DFT results

Calculations on the reaction O-H* + MoCl5 → O-MoCl4* + HCl at a full inhibitor layer of CF3COOH (bound by CF3COOH + OH* → C2O2F3* + H2O; 3.4 per nm²) on amorphous SiO₂ with 4.1×10¹⁴ OH/cm² (1.45 nm² cell, gas at 10 Pa) with transition-state theory on rev-vdW-DF2//r2SCAN+rVV10 (remark: not checked against measurements; a higher saddle may lie on the way; one patch of a glass that a learned potential made; the slab has a lower form; with estimated vibrations) yield a log10 of the rate constant from the adsorbed state in s⁻¹ at 400 °C of -5.3. With transition-state theory on r2SCAN+rVV10, we obtain for the reaction [C4H11O3Si]* + Mo(CO)6 → [C4H11O3Si]Mo(CO)5* + CO at a full inhibitor layer of butyltrihydroxysilane (bound by Si(nBu)(OH)3 + OH* → SiC4H11O3* + H2O; 3.6 per nm²) on amorphous Al₂O₃ with 7.2×10¹⁴ OH/cm² (1.11 nm² cell, gas at 10 Pa) (remark: not checked against measurements; one patch of a glass that a learned potential made; the reference layer relaxed to a lower form; the slab has a lower form; with estimated vibrations) a log10 of the rate constant from the adsorbed state in s⁻¹ at 250 °C of -10.6. With transition-state theory on optB88-vdW//r2SCAN+rVV10, we obtain for the reaction Mo(CO)6 → Mo(CO)5* + CO* at a full inhibitor layer of butylphosphonic acid (bound by BuPO3H2 → PC4H10O3* + ½ H2; 5.9 per nm²) on clean (110) facet of Mo (1.54 nm² cell, gas at 10 Pa) (remark: not checked against measurements; a surface atom is drawn up, over an unknown barrier; from a constrained structure, not a true saddle; its electronic state is in doubt; the inhibitors move aside, over an unknown barrier; with estimated vibrations) a log10 of the rate constant from the adsorbed state in s⁻¹ at 250 °C of -61.7. With transition-state theory on rev-vdW-DF2//r2SCAN+rVV10, we obtain for the reaction [C2F3O2]* + Ru(EtCp)2 → EtCp* + [C2F3O2]Ru(EtCp) (Ru(EtCp)2 = bis(ethylcyclopentadienyl)ruthenium) at a full inhibitor layer of CF3COOH (bound by CF3COOH + NH2* → C2O2F3* + NH3; 3.4 per nm²), less one molecule per cell, on a-Si₃N₄ slab terminated by NH₂ (4.3 nm⁻²) and NH (4.3 nm⁻²) (1.16 nm² cell, gas at 10 Pa) (remark: not checked against measurements; from a constrained structure, not a true saddle; its edge-sharing tetrahedra may be unusually reactive; one patch of a glass that a learned potential made; the slab has a lower form; with estimated vibrations) a log10 of the rate constant from the adsorbed state in s⁻¹ at 250 °C of -34.0. With transition-state theory on HSE06-D3(BJ)//r2SCAN+rVV10, we obtain for the reaction AlMe2(OiPr) → AlMe(OiPr)* + Me* (AlMe2(OiPr) = isopropoxodimethylaluminium) on amorphous HfO₂ with 6.7×10¹⁴ OH/cm² (1.19 nm² cell, gas at 10 Pa) (remark: r2SCAN+rVV10 missed its lab check on sticking probabilities; includes a rearrangement of the surface; one patch of a glass that a learned potential made; with estimated vibrations) a log10 of the rate constant from the adsorbed state in s⁻¹ at 250 °C of 5.2. Calculations on the reaction O-H* + Ru(EtCp)2 → O-Ru(EtCp)* + EtCpH (Ru(EtCp)2 = bis(ethylcyclopentadienyl)ruthenium) at a full inhibitor layer of butanethiol (bound by BuSH + OH* → C4H9S* + H2O; 2.7 per nm²), less one molecule per cell, on amorphous TiO₂ with 4.1×10¹⁴ OH/cm² (1.46 nm² cell, gas at 10 Pa) with transition-state theory on optB88-vdW//r2SCAN+rVV10 (remark: not checked against measurements; one patch of a glass that a learned potential made; with estimated vibrations) yield a log10 of the rate constant from the adsorbed state in s⁻¹ at 250 °C of -6.0. Calculations on the reaction [C6H6N]* + MoO2Cl2 → Cl* + [C6H6N]MoO2Cl at a full inhibitor layer of aniline (bound by aniline + OH* → C6H6N* + H2O; 3.9 per nm²), less one molecule per cell, on amorphous Ta₂O₅ with 4.7×10¹⁴ OH/cm² (1.27 nm² cell, gas at 10 Pa) with transition-state theory on HSE06-D3(BJ)//r2SCAN+rVV10 (remark: not checked against measurements; one patch of a glass that a learned potential made; the slab has a lower form; with estimated vibrations) yield a log10 of the rate constant from the adsorbed state in s⁻¹ at 400 °C of 7.1. With transition-state theory on HSE06-D3(BJ)//r2SCAN+rVV10, we obtain for the reaction Si-H* + SiCl4 → Si-SiCl3* + HCl on (110)-oriented silicon terminated with one hydrogen per topmost surface atom (1.25 nm² cell, gas at 10 Pa) (remark: r2SCAN+rVV10 missed its lab check on sticking probabilities; with estimated vibrations) a log10 of the rate constant from the adsorbed state in s⁻¹ at 250 °C of -14.3. With transition-state theory on rev-vdW-DF2//r2SCAN+rVV10, we obtain for the reaction [C5H7O2]* + Mo(MeCp)(CO)2(NO) → [C5H7O2]Mo(MeCp)(CO)(NO)* + CO (Mo(MeCp)(CO)2(NO) = dicarbonyl(methylcyclopentadienyl)(nitrosyl)molybdenum) at a full inhibitor layer of acetylacetone (enol) (bound by Hacac → C5H7O2* + ½ H2; 2.7 per nm²) on clean (110) facet of W (1.48 nm² cell, gas at 10 Pa) (remark: not checked against measurements; a spectator ligand has slipped on or left its metal; an unconfirmed saddle; with estimated vibrations) a log10 of the rate constant from the adsorbed state in s⁻¹ at 250 °C of -15.6. Calculations on the reaction AsH3 → AsH2* + H* (opening one of the surface's Si-Ge bonds) on dimerized (100) face of Si₀.₅Ge₀.₅ (2×1 reconstruction, every dimer atom singly H-terminated) (1.22 nm² cell, gas at 10 Pa) with transition-state theory on ωB97M-V//r2SCAN+rVV10 (remark: r2SCAN+rVV10 missed its lab check on sticking probabilities; one random arrangement of the alloy) yield a log10 of the rate constant from the adsorbed state in s⁻¹ at 250 °C of -8.0. Calculations on the reaction AlMe3 → C3H8Al* + H* (by C-H scission; AlMe3 = trimethylaluminium) on native copper oxide modeled as Cu₂O(100) with 5.6 bridging OH nm⁻² (1.43 nm² cell, gas at 10 Pa) with transition-state theory on optB88-vdW//r2SCAN+rVV10 (remark: r2SCAN+rVV10 missed its lab check on sticking probabilities; a lower path may exist; with estimated vibrations) yield a log10 of the rate constant from the adsorbed state in s⁻¹ at 250 °C of -0.7. With transition-state theory on optB88-vdW//r2SCAN+rVV10, we obtain for the reaction Ru(C6H6)(chd) → Ru(chd)* + C6H6* (Ru(C6H6)(chd) = (benzene)(1,3-cyclohexadiene)ruthenium) at a full inhibitor layer of (dimethylamino)trimethylsilane (bound by SiMe3(NMe2) → SiC5H14N* + ½ H2; 1.9 per nm²) on bare Ru(0001) (1.57 nm² cell, gas at 10 Pa) (remark: not checked against measurements; from a constrained structure, not a true saddle; the inhibitors move aside, over an unknown barrier; the top may be a constrained point on the way into the layer; with estimated vibrations) a log10 of the rate constant from the adsorbed state in s⁻¹ at 250 °C of 5.7.